Simulation summary

r²SCAN on HSE06 geometries run on θ-Al2O3 (space group C2/m), Al vacancy (VAl), charge +1, spin 1, on the Al site with 4 O at a mean 1.77 Å, about C1 symmetry, nucleus: O with 2 Al at 1.89 to 1.90 Å, with the most spin (remark: the state is in doubt; in a test radical the isotropic part was over 25% off the all-electron value) finished: isotropic ¹⁷O HFCC = -50.9 MHz, anisotropic ¹⁷O hyperfine coupling constant b (A∥ = a + 2b) = -64.7 MHz
PBEsol on HSE06 geometries run on m-HfO2, complex of a C substitutional on O and a C substitutional on O (CO–CO), charge +1, spin 1/2, on the O site with 3 Hf at a mean 2.08 Å and the O site with 3 Hf at a mean 2.08 Å, about C1 symmetry, nucleus: O with 4 Hf at 2.15 to 2.26 Å, 2.98 Å from the atom with the most spin finished: isotropic ¹⁷O HFCC = -3.76 MHz, anisotropic ¹⁷O hyperfine coupling constant b (A∥ = a + 2b) = -3.24 MHz, C_Q(¹⁷O) = 0.47 MHz, atomic spin population (Voronoi partitioning) = 0.026 electrons
r²SCAN on HSE06 geometries run on wurtzite ZnO (space group P6_3mc), As substitutional on O (AsO), charge 0, spin 1/2, about Cs symmetry, nucleus: O with 4 Zn at 1.96 to 1.98 Å, 3.3 Å from the atom with the most spin, mean of 2 alike (remark: in a test radical the isotropic part was over 25% off the all-electron value) finished: isotropic ¹⁷O HFCC = -11.1 MHz, anisotropic ¹⁷O hyperfine coupling constant b (A∥ = a + 2b) = -4.81 MHz
r²SCAN on HSE06 geometries run on low quartz (SiO2), complex of a Ge substitutional on Si and a Ge substitutional on Si (GeSi–GeSi), charge -1, spin 1/2, about C1 symmetry, nucleus: O with 1 Si at 1.59 Å and 1 Ge at 1.85 Å, 1.85 Å from the atom with the most spin (remark: this charge is never the stable one; in a test radical the isotropic part was over 25% off the all-electron value) finished: isotropic ¹⁷O HFCC = -137 MHz, anisotropic ¹⁷O hyperfine coupling constant b (A∥ = a + 2b) = -25.7 MHz
PBEsol on HSE06 geometries run on ordered Hf0.5Zr0.5O2 (space group Pc), Cu substitutional on Hf (CuHf), polar orthorhombic phase, Hf and Zr in alternate (001) planes, charge +2, spin 3/2, about C1 symmetry, nucleus: O with 2 Hf at 2.09 to 2.14 Å, 1 O at 2.19 Å and 1 Zr at 2.19 Å, 5.66 Å from the atom with the most spin (remark: a lower, rearranged state exists) finished: isotropic ¹⁷O HFCC = -13.2 MHz, anisotropic ¹⁷O hyperfine coupling constant b (A∥ = a + 2b) = -18.9 MHz, C_Q(¹⁷O) = -4.83 MHz, atomic spin population (Voronoi partitioning) = 0.361 electrons
r²SCAN on HSE06 geometries run on monoclinic ZrO2 (space group P2_1/c), Si substitutional on Zr (SiZr), charge -1, spin 1/2, about C1 symmetry, nucleus: O with 3 Zr at 2.08 to 2.14 Å, 2.83 Å from the atom with the most spin (remark: in a test radical the isotropic part was over 25% off the all-electron value) finished: isotropic ¹⁷O HFCC = -42.1 MHz, anisotropic ¹⁷O hyperfine coupling constant b (A∥ = a + 2b) = -3.86 MHz
PBEsol on HSE06 geometries run on β-Ga2O3 (space group C2/m), P on O's site, charge +2, spin 1/2, on the O site with 3 Ga at a mean 1.91 Å, about C1 symmetry, nucleus: O with 3 Ga at 1.82 to 1.92 Å, 3.07 Å from the atom with the most spin (remark: this charge is never the stable one) finished: isotropic ¹⁷O HFCC = -11.3 MHz, anisotropic ¹⁷O hyperfine coupling constant b (A∥ = a + 2b) = -5.72 MHz, C_Q(¹⁷O) = 6.49 MHz, atomic spin population (Voronoi partitioning) = 0.036 electrons
DFT-HSE06 run on InGaZnO4 (space group P2/m), N on O's site, Ga and Zn ordered in rows, charge 0, spin 1/2, on the O site with 2 Ga and 2 Zn at a mean 2.03 Å, about Cs symmetry, nucleus: O with 1 Ga at 1.95 Å and 3 In at 2.20 to 2.22 Å, 2.83 Å from the atom with the most spin, mean of 2 alike finished: isotropic ¹⁷O HFCC = -6.59 MHz, anisotropic ¹⁷O hyperfine coupling constant b (A∥ = a + 2b) = -4.11 MHz, C_Q(¹⁷O) = -1.41 MHz, asymmetry of the EFG tensor = 0.17, atomic spin population (Voronoi partitioning) = 0.022 electrons, s-projected spin magnetization within the atom's PAW sphere = 0.001 electrons
PBEsol on HSE06 geometries run on bixbyite In2O3 (space group Ia-3), Cu substitutional on In (CuIn), charge -1, spin 1/2, on the In site with 6 O at a mean 2.19 Å, about C2 symmetry, nucleus: O with 3 In at 2.13 to 2.18 Å and 1 Cu at 2.17 Å, 2.17 Å from the atom with the most spin, mean of 2 alike finished: isotropic ¹⁷O HFCC = -26.3 MHz, anisotropic ¹⁷O hyperfine coupling constant b (A∥ = a + 2b) = -13.7 MHz, C_Q(¹⁷O) = 0.57 MHz, atomic spin population (Voronoi partitioning) = 0.086 electrons
r²SCAN on HSE06 geometries run on anatase TiO2 (space group I41/amd), Cu on Ti's site, charge +1, spin 2, about Cs symmetry, nucleus: O with 3 Ti at 1.90 to 2.04 Å, 3.87 Å from the atom with the most spin, mean of 2 alike (remark: a lower, rearranged state exists; in a test radical the isotropic part was over 25% off the all-electron value) finished: isotropic ¹⁷O HFCC = -3.68 MHz, anisotropic ¹⁷O hyperfine coupling constant b (A∥ = a + 2b) = -2.49 MHz
r²SCAN on HSE06 geometries run on beta-Si3N4, complex of an O substitutional on N and a Ge substitutional on Si (ON–GeSi), charge 0, spin 1/2, on the N site with 3 Si at a mean 1.73 Å, about Cs symmetry, nucleus: O with 2 Si at 1.64 Å, part of the defect, 3.21 Å from the atom with the most spin (remark: this charge is never the stable one; in a test radical the isotropic part was over 25% off the all-electron value) finished: isotropic ¹⁷O HFCC = 0.42 MHz, anisotropic ¹⁷O hyperfine coupling constant b (A∥ = a + 2b) = -0.13 MHz
DD-PBE0 on HSE06 geometries run on α-quartz GeO2, N substitutional on O (NO), charge 0, spin 1/2, about C1 symmetry, nucleus: O with 2 Ge at 1.74 to 1.75 Å, 3.29 Å from the atom with the most spin finished: isotropic ¹⁷O HFCC = -3.19 MHz, anisotropic ¹⁷O hyperfine coupling constant b (A∥ = a + 2b) = -0.97 MHz, C_Q(¹⁷O) = -7.56 MHz, atomic spin population (Voronoi partitioning) = 0.006 electrons